MAX-phase InNZr2, uniaxially strained by -0.5% along [0001] by DFT (PBEsol) → volume 17 Å³/atom
monoclinic Li2Na2O2S2Ti (#12) by DFT (PBEsol) → volume 14 Å³/atom
BeTe (F-43m) by GFN1-xTB (tight binding) → volume 21 Å³/atom
tetragonal CoTa4 (#87) by r2SCAN meta-GGA → volume 17 Å³/atom